First-principles data

GGA-PBEsol run on Al₃NiRhPt [Pmmm] finished: volume per atom = 13 Å³ per atom
HSE run on MnIrCoSn [F-43m] finished: calculated VBM–CBM gap = 0.0 eV
r²SCAN run on MoSi2-type AlCr₂, uniaxially strained by +2% along [100] finished: volume per atom = 12 Å³ per atom
GGA-PBEsol run on Ni₆GaZr [P4/mmm] finished: volume per atom = 12 Å³ per atom